Task: estimate the DFT-r2SCAN result for Sc<sub>4</sub>MgCo<sub>3</sub> (P4/mmm, No. 123).
Answer: site-projected magnetic moment of Mg 0.04 μ_B

Q: What does r2SCAN+U give for CsFe<sub>3</sub>(SeO<sub>3</sub>)<sub>2</sub>F<sub>6</sub> (P-3m1, No. 164)?
A: The site-projected magnetic moment of O is 0.12 μ_B.